We ran r2SCAN+rVV10//rev-vdW-DF2 on CH2NH2 on Si-terminated HfSi(210) (b < c < a setting) (remark: the same calculation in rev-vdW-DF2 missed its lab check) and found that its formation energy (against CH4(g), NH3(g) and H2(g)) is 0.59 eV.

We ran ωB97M-V/SMD//B3LYP-D4 on the aqueous cleavage of the Si-N bond of Si(NH2)2F-NHSiH3 (a cluster model of silicon nitride) by acetic acid (3 further explicit waters, etchant at 1 mol/L, an alternative to the lowest path found, associative path) (remark: this method missed its lab check; ωB97M-V's Si-N barriers are far below those from measured etch rates) and found that its Gibbs energy barrier at 25 °C (largest rise from the reactants or any minimum reached first) is 48.3 kJ/mol.

We ran LDA on r2SCAN+rVV10 geometries on a free-standing (011) film of 8 cation layers cut from polar orthorhombic (Pca21) HfO2 (polar axis c, at +3% biaxial strain, bare, faces named by its polarization as cut) (remark: not checked against measurements; the film left that phase as it relaxed, and what it became depends on the search) and found that its excess energy per surface area (mean of both faces, relative to the equally strained crystal) is 1.592 J/m², its energy relative to the bulk monoclinic (P21/c) phase without strain is 641.7 meV per cation and its vacuum level at the polarization's positive face minus that at its negative face is 0.00 eV.

When the band of the bend of CH bonded to three C (mixed with the motion of the slab's own bonds; 8 modes per cell) at the reacting site before the step C-H* + SiMe3(NMe2) → C-SiMe3* + HNMe2 on diamond C(111):H surface (one H per top-layer C) (0.9 nm² cell) is calculated with PBEsol, the harmonic wavenumber (intensity-weighted mean) is 1201 cm-1.

We ran ωB97X-D3(BJ) on gaseous AsH2I⁺ (doublet, cation of: iodoarsine) (remark: the ion may have a lower form) and found that its zero-point energy is 0.435 eV.

When the reaction SiH3(NiPr2) → SiH3* + NiPr2* (SiH3(NiPr2) = (diisopropylamino)silane) on clean (110) facet of Mo (1.12 nm² cell) is calculated with optB88-vdW//r2SCAN+rVV10 (remark: not checked against measurements), the reaction energy (from the separated reactants to the adsorbed products) is -2.75 eV.

When a Zn atom (neighbours O at 1.91, 1.96 and 1.96 Å; nearest metal Ga at 2.61 Å; 4.74 Å from the defect) at an O vacancy holding one H (charge 0; as H on metal; the missing O was bonded to 1 In, 1 Ga and 2 Zn; nearest metals Zn at 1.7 Å, Zn at 1.9 Å, Ga at 2.2 Å, In at 2.4 Å and Ga at 3.5 Å) in amorphous oxide with a metal composition of In:Ga:Zn = 1:4:1 is calculated with LAK on r2SCAN geometries (remark: not checked against measurements; a learned potential made the glass; the isotropic part lacks core polarization; this form is never the stable one in HSE06), the isotropic ⁶⁷Zn hyperfine coupling is 169 MHz, the principal ⁶⁷Zn hyperfine value (smallest in size) is 156 MHz, the principal ⁶⁷Zn hyperfine value (middle in size) is 157 MHz and the principal ⁶⁷Zn hyperfine value (largest in size) is 193 MHz.

We ran rev-vdW-DF2 on Pt_6 on clean α-Al2O3(0001) (lowest form found, unreacted with the surface) (remark: the same calculation in r2SCAN+rVV10 missed its lab check) and found that its binding energy per atom against isolated adatoms (positive if bound) is 1.84 eV, its energy to detach one atom as an isolated adatom is 2.60 eV, its energy per atom relative to the bulk metal is 1.63 eV, its energy to split into adsorbed clusters of 4 and 2 atoms is 2.68 eV and its energy to split into adsorbed clusters of 3 and 3 atoms is 2.99 eV.

We ran rev-vdW-DF2//r2SCAN+rVV10 on the reaction Ru(tmm)(CO)3 → Ru(tmm)(CO)2* + CO* (Ru(tmm)(CO)3 = tricarbonyl(trimethylenemethane)ruthenium) on bare Ru(0001) (1.01 nm² cell) (remark: r2SCAN+rVV10 missed its lab check on barriers; an unconfirmed saddle; the adsorbed molecule has a nearly broken bond) and found that its activation barrier (from the adsorbed state) is 0.20 eV.

When gaseous Cr(CO)3 (name: tricarbonylchromium) is calculated with CCSD(T)//ωB97X-D3(BJ) (remark: a ground state's spin is unsure), the vertical ionization energy is 6.49 eV and the adiabatic ionization energy is 5.91 eV.

When O atom loss from gas-phase P(O)H2⁻ to give PH2⁻ is calculated with ωB97M-V//ωB97X-D3(BJ) (remark: not checked against measurements), the dissociation energy at 0 K is 5.27 eV.

We ran LAK on Sr2Pt2Cd intermetallic [Immm] (r2SCAN structure, axes a < b < c) and found that its product ρλ of resistivity and mean free path (constant mean free path, along a) is 13.4 ×10⁻¹⁶ Ω m², its product ρλ of resistivity and mean free path (constant mean free path, along b) is 14.5 ×10⁻¹⁶ Ω m², its product ρλ of resistivity and mean free path (constant mean free path, along c) is 24.6 ×10⁻¹⁶ Ω m² and its product ρλ of resistivity and mean free path (constant mean free path, from the conductivity's mean over directions) is 16.3 ×10⁻¹⁶ Ω m².

When the reaction (O)2Sn(NMe2)2* + H2O → (O)2Sn(NMe2)(OH)* + HNMe2 (co-reactant's ligand exchange; following O-H* + Sn(NMe2)4 → O-Sn(NMe2)3* + HNMe2 and then O-H* + O-Sn(NMe2)3* → (O)2Sn(NMe2)2* + HNMe2; the grafted Sn is bonded to two O of the surface) on hydroxylated rutile SnO2(110), with 4.7 terminal OH and 4.7 bridging OH per nm² (1.29 nm² cell) is calculated with rev-vdW-DF2//r2SCAN+rVV10 (remark: not checked against measurements; sensitive to the slab's thickness; the starting fragment isn't quite the equation's), the adsorption energy before reaction (negative if bound) is -0.76 eV, the reaction energy (from the separated reactants to the separated products) is -0.13 eV, the reaction energy (from the separated reactants to the separated products, at the best site found) is -0.23 eV, the reaction energy (from the separated reactants to the adsorbed products, before desorption) is -1.01 eV and the desorption energy of the gaseous product is 0.88 eV.

We ran scalar-relativistic PBE0 on the Lu–Au pair (neutral atoms, isolated) (lowest electronic state found, classical scattering by the repulsive part of the potential, by centre-of-mass energy) (remark: not checked against measurements) and found that its momentum-transfer cross section (at 100 eV) is 5.35 Å², its momentum-transfer cross section (at 300 eV) is 3.58 Å², its momentum-transfer cross section (at 1000 eV) is 2.16 Å² and its momentum-transfer cross section (at 3000 eV) is 1.28 Å².

When the reaction Ni(CH2CCH2)(Cp)* → Ni(Cp)* + CH2CCH2* on Si-terminated NiSi2(111) is calculated with r2SCAN+rVV10//rev-vdW-DF2 (remark: the same calculation in rev-vdW-DF2 missed its lab check; the barrier may be far too high, as the path may not begin at the reactant's lowest pose), the activation barrier from the adsorbed reactant is 0.61 eV.

We ran r2SCAN+rVV10 on the reaction Si-O + H2O → Si-OH + H-O of one molecule with one Si-O bond in amorphous SiOCN with 11% H (modelled as Si40O40N18C10H14) (at the bond with the lowest transition state found) (remark: barely checked against measurements; the glass is a bond-switching model; probably about 0.2 eV too low, to judge by coupled cluster on molecules) and found that its activation barrier (from the molecule's lowest state beside the bond) is 0.88 eV.